Q: What does DFT (r2SCAN) give for Ca3Au9Si2 in Pnnm?
A: The g(EF) is 0.33 per eV per atom.

Task: estimate the DFT (r2SCAN) result for Ca2ZrTaN4 in P2/m.
Answer: g(EF) 0.20 per eV per atom

Task: estimate the DFT (r2SCAN) result for Ca2GaTcO6 in P2_1/c.
Answer: g(EF) 0.20 per eV per atom

Task: estimate the DFT (r2SCAN) result for Eu6IO12 in R-3.
Answer: g(EF) 0.56 per eV per atom

Task: estimate the DFT (r2SCAN) result for NpIr3B2 in P6/mmm.
Answer: g(EF) 0.35 per eV per atom

Q: What does DFT (r2SCAN) give for Y2Ir3CuAl4 in P-4m2?
A: The g(EF) is 0.57 per eV per atom.

Q: What does DFT (r2SCAN) give for Sc2TaC3 in C2/m?
A: The g(EF) is 0.40 per eV per atom.

Task: estimate the DFT (r2SCAN) result for Sr2Zn3Al4Ge in P-4m2.
Answer: g(EF) 0.28 per eV per atom

Task: estimate the DFT (r2SCAN) result for La4MgZn5 in P4/mmm.
Answer: g(EF) 0.76 per eV per atom

Task: estimate the DFT (r2SCAN) result for Cu3Ti8S16 in C2/m.
Answer: g(EF) 0.42 per eV per atom

Task: estimate the DFT (r2SCAN) result for HfZrPd2 in Pmc2_1.
Answer: g(EF) 0.73 per eV per atom

Q: What does DFT (r2SCAN) give for NbWMo4 in C2/m?
A: The g(EF) is 0.48 per eV per atom.